Simulation summary

[LAK with a full core hole on r2SCAN geometries] amorphous phase of InGaZnO₄ (270 K/ps quench), O atom (neighbours In at 2.11 Å (which has 5 O), In at 2.25 Å (6 O), In at 2.27 Å (6 O), In at 2.39 Å (6 O)), defect-free, melt-quenched sample 3, broadened by 1 eV, energy scale aligned to the experimental peak of ZnO (remark: such values missed their lab check; a learned potential made the glass): photon energy at which the O K-edge absorption cross section first reaches 0.25 Mb = 531.30 eV, centroid energy of the O K-edge absorption spectrum between 528 and 548 eV = 537.90 eV, E_peak (O K-edge XAS, peak 1 of 3) = 532.9 eV, energy of the 2nd of 3 peaks in the O K-edge XANES = 537.3 eV, energy of the 3rd of 3 absorption maxima at the oxygen K edge = 545.7 eV
[HSE06 on r2SCAN geometries] amorphous In-Ga-Zn-O (In:Ga:Zn = 1:1:2), In atom (neighbours O at 2.08, 2.09, 2.15 and 2.17 Å; nearest metal Zn at 3.35 Å; 2.25 Å from the defect) at an O vacancy (charge +1; the missing O was bonded to 2 In and 2 Zn; nearest metals Zn at 1.7 Å, In at 2.3 Å, In at 2.8 Å, Zn at 3.1 Å and Ga at 3.1 Å) (remark: a learned potential made the glass; it may ionize in a larger cell; this form is never the stable one in HSE06): integrated s spin density within the atom's PAW sphere = 0.004 electrons, p-orbital spin population in the atom's PAW sphere = 0.000 electrons, d-orbital spin population in the atom's PAW sphere = 0.000 electrons
[scalar-relativistic r2SCAN] isolated neutral Ti–Fe atom pair, lowest electronic state found, interaction energy divided by the bare nuclear Coulomb repulsion (remark: not checked against measurements; r2SCAN's free Ti atom has a configuration that isn't the lowest in CCSD(T)): screening function χ at an internuclear separation of 0.8 Å = 0.0147, screening function χ at an internuclear separation of 0.9 Å = 0.00934, screening function χ at an internuclear separation of 1 Å = 0.00578, screening function χ at an internuclear separation of 1.1 Å = 0.00334, screening function χ at an internuclear separation of 1.2 Å = 0.00167, screening function χ at an internuclear separation of 1.3 Å = 0.000603
[ωB97X-D3(BJ)] gaseous In(MeCp)Me, name: methyl(methylcyclopentadienyl)indium: shortest center-to-ligand In-C distance = 2.239 Å, longest center-to-ligand In–C distance = 2.654 Å, C-In-MeCp angle = 113 degrees
[HSE06 ΔSCF on r2SCAN+rVV10 geometries] bare monoclinic HfO2(-111), Ru atom (bonded to 10 C) of intact adsorbed Ru(EtCp)2, coverage 0.76 per nm² (remark: its lab check passed, but had no case like this; its calibration, in a metal, may not carry over; less sure for a transition metal in a compound): Ru 3d5/2 core-electron binding energy (CEBE) from the adsorbate-free substrate's vacuum level on a scale anchored to one measured line = 285.62 eV
[rev-vdW-DF2] gaseous Ru(C10H14)(C10H8) (C10H14 has SMILES CC1=CCC2C=CCC1C2, C10H8 has SMILES c1ccc2ccccc2c1), from the crystal with space group P21/c, 4 formula units per primitive cell: net dipole moment = 1.11 D, average Ru–C bond length = 2.229 Å
[B2GP-PLYP-D3(BJ)//ωB97X-D3(BJ)] gas-phase dissociative electron attachment e⁻ + SiEt(OMe) → SiEt + OCH3⁻ (remark: not checked against measurements): thermodynamic threshold energy at 0 K = 3.18 eV
[HSE06 ΔSCF on r2SCAN geometries] amorphous In-Ga-Zn-O (In:Ga:Zn = 4:2:3), Ga atom (with a share of the trapped electrons; neighbours O at 1.91, 1.95, 1.95 and 2.03 Å; nearest metal Ga at 2.77 Å; 1.9 Å from the defect) at an O vacancy (charge 0; the missing O was bonded to 2 In and 2 Ga; nearest metals Ga at 1.5 Å, Ga at 1.9 Å, In at 2.4 Å, In at 2.5 Å and Zn at 3.5 Å) (remark: not checked against measurements; a learned potential made the glass; it may ionize in a larger cell): Ga 2p core-level shift (CLS) from the mean Ga binding energy in the pristine film = -0.41 eV
[DFT-LDA] AlN with 66.7% cation-site Ga doping in the layered-hexagonal (h-BN-type) phase, layers held planar, zero pressure, one Ga₃₂Al₁₆N₄₈ SQS: a = 3.277 Å, c-axis lattice constant = 4.486 Å
[r2SCAN ΔSCF on r2SCAN+rVV10 geometries] pristine copper (111) substrate, I atom (bonded to Hf, and to 3 Cu of the surface; one of 2 alike) of intact adsorbed HfI4, adsorbate coverage of 1.14 per nm² (remark: not checked against measurements): I 3d5/2 core-level shift (CLS) from I bound to Hf in gas-phase HfI₄ after conversion to the vacuum scale by adding the adsorbate-free surface's work function = -1.60 eV, initial-state I 3d5/2 chemical shift referenced to Hf-bonded I in the free HfI₄ molecule, after adding the surface's pre-adsorption work function = 0.79 eV, electronic relaxation part of the work-function-corrected iodine 3d5/2 XPS shift vs. I attached to Hf in HfI₄ vapour (Φ of the adsorbate-free surface added) = -2.39 eV
[r2SCAN meta-GGA] RuAl (Pm3̄m, No. 221), Cl trapped at a vacancy of Al, Cl adjacent to 8 Ru and 6 Al, including the cost of creating the Al vacancy, relative to gas-phase Cl₂ and pure aluminum (remark: not checked against measurements): solution energy without ZPE correction = 4.33 eV, E_sol (with ZPE) = 4.34 eV
[r2SCAN+rVV10] Hf₀.₅Zr₀.₅O₂:Ga (Pca2₁, 6.25% cation-site substitution, 1.56% of O sites vacant for charge balance), ε = -1% (biaxial), (001) film, Hf₁₅Zr₁₅Ga₂O₆₃ SQS supercell, uniform P reversal, oxygen moving across the cation planes via a Pbcm structure (remark: this method missed its lab check; real films switch at far lower fields): intrinsic coercive field for forward switching, from the steepest slope of the energy path = 15.6 MV/cm, Ec,int from the path's maximum slope, backward direction = 13.6 MV/cm